{"compound": "the reaction Al(CH3CH(CH2)CH3)(MeCp)* → Al(MeCp)* + CH3CH(CH2)CH3* on Al-terminated D023-ZrAl3(110)", "method": "RPBE//rev-vdW-DF2", "remark": "the saddle has no imaginary mode on a rigid slab", "activation energy (Ea) relative to the adsorbed reactant state [eV]": 0.25}
{"compound": "the reaction IrO(hfac)* → Ir(hfac)* + O* on Ir(100)", "system": "hfac: hexafluoroacetylacetonate", "method": "optB88-vdW//rev-vdW-DF2", "remark": "the same calculation in rev-vdW-DF2 missed its lab check; the barrier may be far too high, as the path may not begin at the reactant's lowest pose", "activation energy (Ea) relative to the adsorbed reactant state [eV]": 0.73}
{"compound": "N₂O(ads) → NO(ads) + N(ads) on chd-precovered (1.9 nm⁻²) Ru(0001)", "system": "1.59 nm² cell, chd: 1,3-cyclohexadiene", "method": "RPBE//rev-vdW-DF2", "activation energy (Ea) relative to the adsorbed reactant state [eV]": 0.17, "reverse activation energy relative to the separately adsorbed products [eV]": 2.06, "energy of the activated complex relative to the reactant in the gas phase [eV]": -0.21}
{"compound": "reaction Si3H8* → SiH3SiHSiH3* + H* on Si-terminated MnP-type RhSi(011) (axes b < a < c) precovered with 4.4 CH2CHCH2 per nm²", "system": "simulation cell of 1.58 nm² in the surface plane", "method": "r²SCAN+rVV10//rev-vdW-DF2", "remark": "the same calculation in rev-vdW-DF2 missed its lab check on clean surfaces' barriers; the saddle has no imaginary mode on a rigid slab; the barrier may be too low, as DFT didn't follow the whole path", "activation energy (Ea) relative to the adsorbed reactant state [eV]": 1.27, "energy of the activated complex relative to the reactant in the gas phase [eV]": 0.79}
{"compound": "surface reaction SiH₃CH₃* → CH₃* + SiH₃* on tetragonal MoSi₂(110) (Mo/Si termination)", "method": "optB88-vdW//rev-vdW-DF2", "remark": "the same calculation in rev-vdW-DF2 missed its lab check", "activation energy (Ea) relative to the adsorbed reactant state [eV]": 1.12, "energy of the activated complex relative to the reactant in the gas phase [eV]": -0.10}
{"compound": "reaction HMe-amd* → Me-amd* + H* on Al-terminated NiAl(100)", "system": "HMe-amd: N,N'-dimethylacetamidine, Me-amd: N,N'-dimethylacetamidinate", "method": "r²SCAN+rVV10//rev-vdW-DF2", "remark": "the same calculation in rev-vdW-DF2 missed its lab check", "activation energy (Ea) relative to the adsorbed reactant state [eV]": 1.23, "energy of the activated complex relative to the reactant in the gas phase [eV]": -2.23}
{"compound": "reaction Rh(C2H4)2(acac)* → Rh(CH3C(O)CHC(CH2)O)(C2H4)2* + H* on Rh(211) precovered with 7.3 CO per nm²", "system": "1.78 nm² cell, acac: acetylacetonate", "method": "r²SCAN+rVV10//rev-vdW-DF2", "remark": "the same calculation in rev-vdW-DF2 missed its lab check on clean surfaces' barriers; the slab's lower magnetic state isn't used", "activation energy (Ea) relative to the adsorbed reactant state [eV]": 0.32, "energy of the activated complex relative to the reactant in the gas phase [eV]": -1.78}
{"compound": "the reaction Sc(N(CH3)2)2* → Sc(N(CH3)2)* + N(CH3)2* on Sc/Si-terminated ScSi(010) (axes c < a < b)", "method": "rev-vdW-DF2", "remark": "this method missed its lab check; the saddle has no imaginary mode on a rigid slab", "activation energy (Ea) relative to the adsorbed reactant state [eV]": 1.14}
{"compound": "splitting of chemisorbed AlH₂ into adsorbed AlH and a hydrogen adatom on Al-terminated Ni₂Al₃(10-11)", "method": "optB88-vdW//rev-vdW-DF2", "remark": "the same calculation in rev-vdW-DF2 missed its lab check", "activation energy (Ea) relative to the adsorbed reactant state [eV]": 0.22}
{"compound": "surface reaction CH₂NH* → CH₂* + NH* on the Si termination of HfSi(210) indexed with b < c < a", "method": "rev-vdW-DF2", "remark": "this method missed its lab check", "activation energy (Ea) relative to the adsorbed reactant state [eV]": 1.24, "energy of the activated complex relative to the reactant in the gas phase [eV]": -0.64}
{"compound": "surface reaction MoBr₄_ads → MoBr₃_ads + Br_ads on Mo(110) with 10.7 × 10¹⁴ cm⁻² of preadsorbed H", "system": "simulation cell of 1.12 nm² in the surface plane", "method": "r²SCAN+rVV10//rev-vdW-DF2", "remark": "the same calculation in rev-vdW-DF2 missed its lab check on clean surfaces' barriers; it may split as it lands", "activation energy (Ea) relative to the adsorbed reactant state [eV]": 0.74}
{"compound": "reaction Co(iPr-amd)2* → Co(iPr-amd)* + iPr-amd* on Si-terminated CoSi2(111) precovered with 4.0 CH3 per nm²", "system": "1.49 nm² cell, iPr-amd: N,N'-diisopropylacetamidinate", "method": "r²SCAN+rVV10//rev-vdW-DF2", "remark": "the same calculation in rev-vdW-DF2 missed its lab check on clean surfaces' barriers; the surface itself rearranges; the program warned about an electronic state; a lower path may have been missed; DFT didn't follow the whole path; may be bound too weakly, as this method favours another spin", "activation energy (Ea) relative to the adsorbed reactant state [eV]": 1.16, "energy of the activated complex relative to the reactant in the gas phase [eV]": 0.22}
{"compound": "dissociation step *Al(CH₃)₂ClF → *Al(CH₃)ClF + *CH₃ on the (110) facet of RuAl terminated by both Al and Ru", "method": "optB88-vdW//rev-vdW-DF2", "remark": "the same calculation in rev-vdW-DF2 missed its lab check; an adsorbate has partly split; the barrier may be too low, as DFT didn't follow the whole path", "activation energy (Ea) relative to the adsorbed reactant state [eV]": 0.18}
{"compound": "reaction Ni(dmap)2* → Ni(CH3N(CH3)CHCH(CH3)O)(dmap)* + H* on Ni/Si-terminated NiSi(111) precovered with 1.3 dmap per nm²", "system": "1.54 nm² cell, dmap: 1-dimethylamino-2-propoxide", "method": "r²SCAN+rVV10//rev-vdW-DF2", "remark": "the same calculation in rev-vdW-DF2 missed its lab check on clean surfaces' barriers; further bonds break past the saddle", "activation energy (Ea) relative to the adsorbed reactant state [eV]": 1.81, "energy of the activated complex relative to the reactant in the gas phase [eV]": -2.69}
{"compound": "reaction HfCp(NH)Cl* → HfCpCl* + NH* on Hf/N-terminated HfN(100)", "method": "RPBE//rev-vdW-DF2", "activation energy (Ea) relative to the adsorbed reactant state [eV]": 2.16}
{"compound": "CH₃* → CH₂* + H* on CoSi(100), Co/Si termination, 6.8 CH₃ per nm² precoverage", "system": "simulation cell of 1.17 nm² in the surface plane", "method": "optB88-vdW//rev-vdW-DF2", "remark": "the same calculation in rev-vdW-DF2 missed its lab check on clean surfaces' barriers; the layer rearranges into a higher form than its reference, and a lower one may exist", "activation energy (Ea) relative to the adsorbed reactant state [eV]": 0.46, "reverse activation energy relative to the separately adsorbed products [eV]": 0.09}
{"compound": "HI* → H* + I* on the Si-terminated ZrSi₂(021) surface (c < a < b setting)", "method": "optB88-vdW//rev-vdW-DF2", "remark": "the same calculation in rev-vdW-DF2 missed its lab check; the saddle is mainly another motion than the bond's breaking", "activation energy (Ea) relative to the adsorbed reactant state [eV]": 0.17, "energy of the activated complex relative to the reactant in the gas phase [eV]": -0.33}
{"compound": "AlH₃Cl* → AlH₂Cl* + H* step on the (001) face of Al/Cu-terminated η2-CuAl, indexed with b < c < a", "method": "optB88-vdW//rev-vdW-DF2", "remark": "the same calculation in rev-vdW-DF2 missed its lab check", "activation energy (Ea) relative to the adsorbed reactant state [eV]": 0.44}
{"compound": "Si₂H₆* → SiH₃SiH₂* + H* on O-precovered, Si-terminated Mo₃Si(110) (17.0 O/nm²)", "system": "simulation cell of 1.35 nm² in the surface plane", "method": "r²SCAN+rVV10//rev-vdW-DF2", "remark": "the same calculation in rev-vdW-DF2 missed its lab check on clean surfaces' barriers; the surface itself rearranges; the layer rearranges into a lower form than its reference; it may split as it lands; the layer has a lower arrangement that the search missed; the barrier may be too high, as the path starts above the reactants' lowest state; counts from the reactant's rearranged layer; the top may be too high, as its layer is in a higher form than the reactant's; the search may have missed a lower arrangement of the layer; may include a further rebuilding of the surface", "activation energy (Ea) relative to the adsorbed reactant state [eV]": 4.59}
{"compound": "reaction Pt(CH2CHCH2)2* → Pt(CH2CHCH2)(CH2CHCH)* + H* on Si-terminated PtSi(011) (axes b < a < c) precovered with 2.5 H per nm²", "system": "simulation cell of 1.58 nm² in the surface plane", "method": "r²SCAN+rVV10//rev-vdW-DF2", "remark": "the same calculation in rev-vdW-DF2 missed its lab check on clean surfaces' barriers; the barrier may be too low, as DFT didn't follow the whole path", "activation energy (Ea) relative to the adsorbed reactant state [eV]": 0.94, "energy of the activated complex relative to the reactant in the gas phase [eV]": -3.38, "transition-state destabilisation relative to the clean surface, both energies referenced to the gas (positive = less stable) [eV]": 0.07}
{"compound": "bond scission in Ta(CH₃)(NH)Cl₂* to give Ta(NH)Cl₂* and CH₃* on the N-terminated ε-TaN(10-11) slab", "method": "r²SCAN+rVV10//rev-vdW-DF2", "remark": "the same calculation in rev-vdW-DF2 missed its lab check; the barrier may be far too high, as the path may not begin at the reactant's lowest pose; DFT didn't follow the whole path", "activation energy (Ea) relative to the adsorbed reactant state [eV]": 0.69}